{"compound": "monoclinic yttrium gallium scandium nitride Y2GaSc9N12", "space_group": "C2/m, monoclinic", "method": "MACE-MPA-0+D3(BJ) (machine-learned potential)", "transverse speed of sound in a polycrystal [km/s]": 5.439, "elastic Debye temperature [K]": 788.5}
{"compound": "HfGeSi4N8", "space_group": "Pm", "method": "GFN1-xTB (tight binding)", "transverse speed of sound in a polycrystal [km/s]": 2.627, "elastic Debye temperature [K]": 383.6}
{"compound": "monoclinic scandium aluminum indium nitride ScAl2In3N6", "space_group": "Cm, monoclinic", "method": "GGA-PBEsol", "transverse speed of sound in a polycrystal [km/s]": 3.405, "elastic Debye temperature [K]": 477.4}
{"compound": "orthorhombic hafnium vanadium carbide HfV2C3", "space_group": "Immm, orthorhombic", "method": "PET-OMat-S (machine-learned potential)", "transverse speed of sound in a polycrystal [km/s]": 4.235, "elastic Debye temperature [K]": 646.0}
{"compound": "trigonal C2GeSi6Sn3", "space_group": "P3, trigonal", "method": "PET-MAD-S 1.6 (machine-learned potential)", "transverse speed of sound in a polycrystal [km/s]": 3.636, "elastic Debye temperature [K]": 448.2}
{"compound": "orthorhombic cesium rubidium calcium arsenide Cs3Rb2Ca2As3", "space_group": "Imm2, orthorhombic", "method": "r2SCAN meta-GGA", "transverse speed of sound in a polycrystal [km/s]": 1.752, "elastic Debye temperature [K]": 172.1}
{"compound": "monoclinic GeO12Si4Sn", "space_group": "C2, monoclinic", "method": "MACE-MPA-0 (machine-learned potential)", "transverse speed of sound in a polycrystal [km/s]": 4.111, "elastic Debye temperature [K]": 593.3}
{"compound": "YGaAl2O6", "space_group": "R3", "method": "MACE-MPA-0+D3(BJ) (machine-learned potential)", "transverse speed of sound in a polycrystal [km/s]": 4.126, "elastic Debye temperature [K]": 634.3}
{"compound": "Ni2HfTiO6", "space_group": "R3", "method": "GGA-PBE", "transverse speed of sound in a polycrystal [km/s]": 3.213, "elastic Debye temperature [K]": 483.4}
{"compound": "orthorhombic Ge2Si3Sn", "space_group": "Imm2, orthorhombic", "method": "GGA-PBE", "transverse speed of sound in a polycrystal [km/s]": 3.393, "elastic Debye temperature [K]": 388.2}
{"compound": "monoclinic indium scandium aluminum nitride In2ScAlN4", "space_group": "P2/m, monoclinic", "method": "GGA-PBE", "transverse speed of sound in a polycrystal [km/s]": 4.070, "elastic Debye temperature [K]": 595.6}
{"compound": "monoclinic As3Cd8P3Rb2", "space_group": "P2/m, monoclinic", "method": "SevenNet-l3i5 (machine-learned potential)", "transverse speed of sound in a polycrystal [km/s]": 1.636, "elastic Debye temperature [K]": 180.2}